First-principles data

crystal  space group  case  method  result
C₁₄H₁₄Cl₂N₂O₄Pt  No. 15  6 GPa  HSE06+D3  calculated lowest direct bandgap 3.461 eV
tribarium tungstate (Ba₃WO₆)  No. 225  10 GPa  DD-r2SCANH  calculated lowest direct bandgap 4.892 eV
Sb₂Se₂Te  No. 160  shear strain of +2.4% between the [112̄0] and [0001] directions  r2SCAN+rVV10  calculated lowest direct bandgap 0.555 eV
Ba2LaTaO6  P21/c  +2.4% biaxial strain in the (010) plane  DFT-PBEsol  calculated lowest direct bandgap 3.611 eV
NaAlS₂  No. 166  -  DFT (LDA)  calculated lowest direct bandgap 1.069 eV
C₅H₅ClIN  No. 11  -  evGW0@PBEsol  calculated lowest direct bandgap 4.908 eV
Mg₂SnSiN₄  No. 82  -2% [001] uniaxial strain  HSE06@PBE  calculated lowest direct bandgap 3.733 eV
fergusonite lutetium orthoniobate  No. 15  +2% [010] uniaxial strain  DFT-HSE06  calculated lowest direct bandgap 5.414 eV; directionally averaged hole effective mass (harmonic mean) 1.691 m₀; strain energy 2.898 meV per atom; uniaxial normal stress (compression negative) 3.820 GPa
Y2SiCrO8  I-4  -  DFT-HSE06  calculated lowest direct bandgap 2.081 eV; median energy of optical transitions 7.418 eV
CaTiN2O8  C2/m  -  sX-LDA  calculated lowest direct bandgap 3.348 eV
MgBeHg₄Se₆  No. 156  -  PBE0-1/3  calculated lowest direct bandgap 1.511 eV
MgPb3S2SeTe  I4mm  +1.6% uniaxial strain along [110]  r2SCAN0  calculated lowest direct bandgap 2.078 eV; median energy of optical transitions 4.557 eV